1. orthorhombic CdMg3RbP3 in Pmm2, no. 25: WC average electron effective mass 0.37 mₑ
2. rhombohedral PbLa2I2 in R-3m, no. 166, +1% biaxial strain in the (001) plane: r2SCAN+rVV10 (remark: doubtful) average electron effective mass 0.39 mₑ
3. tetragonal AlGaCu2S4 in I-4, no. 82, -3% uniaxial strain along [110]: r2SCAN meta-GGA average electron effective mass 0.23 mₑ
4. monoclinic BiSe2 (bismuth diselenide) in C2/m, no. 12, -0.75% biaxial strain in the (001) plane: rev-vdW-DF2 (remark: doubtful) average electron effective mass 0.26 mₑ